Calculated properties

When rhombohedral Hf₂Si₃C₅ (R3m) is calculated with PET-MAD-S 1.6 (machine-learned potential), the elastic tensor component C44 is 36.39 GPa, the ν_VRH is 0.311, the v_L (polycrystal) is 6.409 km/s, the transverse elastic wave velocity in the polycrystal is 3.353 km/s and the Debye temperature from elastic constants is 480.9 K.
When cubic K (Im3̄m) is calculated with r2SCAN+D3(BJ), the elastic tensor component C44 is 2.75 GPa and the ν_VRH is 0.334. When it is measured, the C44 is 1.9 GPa (300 K) and the Poisson's ratio is 0.35 (bcc, polycrystal, derived from measured elastic moduli).
We ran rev-vdW-DF2 on hexagonal B₂NP (P6̄m2) and found that its elastic tensor component C44 is 8.34 GPa and its ν_VRH is 0.293.
When Mg4ZnO5 (R-3m) is calculated with SevenNet-0 (machine-learned potential), the elastic tensor component C44 is 70.06 GPa, the ν_VRH is 0.261, the v_L (polycrystal) is 7.773 km/s, the transverse elastic wave velocity in the polycrystal is 4.421 km/s and the Debye temperature from elastic constants is 684.9 K.
We ran SevenNet-l3i5+D3(BJ) (machine-learned potential) on trigonal ordered GaSe₀.₇₅S₀.₂₅ (P3m1) and found that its elastic tensor component C44 is 6.09 GPa.
When rhombohedral Nb₂Si₃C₅ (R3m) is calculated with MACE-MPA-0 (machine-learned potential), the elastic tensor component C44 is 10.05 GPa and the ν_VRH is 0.405.
We ran PBEsol on beta′-MgAg and found that its elastic tensor component C44 is 55.96 GPa. In the lab, it shows a C44 of 47.55 GPa (beta', single crystal, 300 K).
We ran PBEsol on Ba2Ag2PSb (P-6m2) (on the lattice of Ba2Ag2PAs) and found that its elastic tensor component C44 is 35.93 GPa.
When W (Im-3m) is calculated with LDA, the elastic tensor component C44 is 151.8 GPa. In the lab, it shows a C44 of 151 GPa (bcc, single crystal, 298 K).
We ran SevenNet-l3i5 (machine-learned potential) on tetragonal Ba₂SnRuO₆ (P4/mmm) and found that its elastic tensor component C44 is 72.06 GPa.
When C14 Laves phase CaLi2 (P63/mmc) is calculated with PET-OMat-S (machine-learned potential), the elastic tensor component C44 is 2.97 GPa, the ν_VRH is 0.365, the v_L (polycrystal) is 4.098 km/s, the transverse elastic wave velocity in the polycrystal is 1.892 km/s and the Debye temperature from elastic constants is 209.8 K.
When hexagonal Ru₂IrNi (P6̄m2) is calculated with PET-OMat-S (machine-learned potential), the elastic tensor component C44 is 102.9 GPa, the ν_VRH is 0.298, the v_L (polycrystal) is 5.640 km/s, the transverse elastic wave velocity in the polycrystal is 3.024 km/s and the Debye temperature from elastic constants is 423.4 K.